Computed values

Na2Si2O5 (space group #33) by r2SCAN → formation energy from the elements -2.73 eV per atom; vs lab value: Na2Si2O5 (phase not stated): formation enthalpy -2470.1 kJ/mol (298.15 K, solution calorimetry)
InGeBr3 (space group #148) by optB86b-vdW → formation energy from the elements -0.59 eV per atom
SrSiS3 (space group #64) by r2SCAN+rVV10 → formation energy from the elements -1.49 eV per atom
K2PdP2 (space group #11), no spin by r2SCAN+rVV10 → formation energy from the elements -0.44 eV per atom
K2Nb2O5 (space group #123) by r2SCAN → formation energy from the elements -2.48 eV per atom
Ca2C2AsN3 (space group #5) by optB86b-vdW → formation energy from the elements -0.43 eV per atom
CaAl2Sb2O7 (space group R32) by r2SCAN → formation energy from the elements -2.51 eV per atom
Ca5(AsO4)3F (space group P-1) by r2SCAN → formation energy from the elements -2.65 eV per atom
K2MgPdF6 (space group C2/m), no spin by rev-vdW-DF2 → formation energy from the elements -2.66 eV per atom
Ba3SbI3 (space group Pm-3m) by r2SCAN+rVV10 → formation energy from the elements -1.82 eV per atom
Y2BiI2 (space group #164) by r2SCAN+rVV10 → formation energy from the elements -1.36 eV per atom
SnGeF4 (space group C2221) by r2SCAN+rVV10 → formation energy from the elements -2.31 eV per atom
CeNiP (space group #194) by r2SCAN → formation energy from the elements -1.28 eV per atom
RbLi2P (space group #59) by r2SCAN → formation energy from the elements -0.65 eV per atom
Sr3SiO (space group #62) by HSE06 → formation energy from the elements -1.36 eV per atom
SiC (space group #166) by r2SCAN+rVV10 → formation energy from the elements 0.57 eV per atom; vs lab value: SiC (phase not stated): formation enthalpy -65.3 kJ/mol (298 K)
Sc2Br3Cl3 (space group #146) by r2SCAN+D4 → formation energy from the elements -2.23 eV per atom
K4ZrTiO6 (space group #8) by r2SCAN → formation energy from the elements -2.66 eV per atom
KYS2 (space group #166) by PBE → formation energy from the elements -1.92 eV per atom
CaB3C2N (space group #5) by HSE06 → formation energy from the elements -0.61 eV per atom
PtGeTe (space group #29) by r2SCAN → formation energy from the elements -0.49 eV per atom
K2NaBi (space group #194) by r2SCAN+rVV10 → formation energy from the elements -0.53 eV per atom
LaCuTeS (space group #14) by r2SCAN+rVV10 → formation energy from the elements -1.52 eV per atom
InSnBr3 (space group Cmcm) by r2SCAN+rVV10 → formation energy from the elements -0.78 eV per atom